{"formula": "Cd3Mg3S2Se4", "sg": "P3m1", "xc": "DFT (PBEsol)", "atomic volume [Å³/atom]": 26}